Calculated properties

Q: What does r2SCAN give for V_Ga close to the coherent Al0.5Ga0.5N/GaN(0001) heterointerface, Al0.5Ga0.5N strained to GaN (6.2 Å into the GaN from interface 1, the Ga face, (0001), of GaN against Al0.5Ga0.5N, at a site bonded to 4 N, Fermi level at the VBM of GaN, against α-Ga) (remark: one site in one model; a broken-symmetry spin state; not checked against measurements)?
A: The E_form(q = +1) is 7.40 eV.

Q: What does rev-vdW-DF2 give for SiHI2 adsorbed on Ni-terminated δ-Ni2Si(100) (axes b < a < c) precovered with 5.7 Cl per nm² (1.05 nm² cell) (remark: this method missed its lab check on clean surfaces)?
A: The E_f [HI(g)/SiH4(g)/H2(g) reference] is -3.16 eV.